DFT results

At the PBE+D3(BJ) level, WNbN₂Cl₂ (Cm, No. 8) shows a shortest W nearest-neighbour distance of 1.980 Å and a distance from W to its farthest first-shell neighbor of 1.989 Å.
According to PBEsol, WSnO₅ (Pm, No. 6) (+3% shear strain between [001] and [010]) has a shortest W nearest-neighbour distance of 1.801 Å and a distance from W to its farthest first-shell neighbor of 2.045 Å.
At the r²SCAN level, MoWAl₂ (C2/m, No. 12) shows a shortest W nearest-neighbour distance of 2.690 Å and a distance from W to its farthest first-shell neighbor of 3.273 Å.
At the PBE level, monoclinic WO₃ (P2₁/c, No. 14) shows a shortest W nearest-neighbour distance of 1.787 Å and a distance from W to its farthest first-shell neighbor of 2.148 Å.
At the PBE level, MoW₃ (P2/m, No. 10) shows a shortest W nearest-neighbour distance of 2.746 Å and a distance from W to its farthest first-shell neighbor of 2.760 Å.
According to r²SCAN, Nb2TiWO8 (Cm) has a shortest W nearest-neighbour distance of 1.764 Å and a distance from W to its farthest first-shell neighbor of 2.301 Å.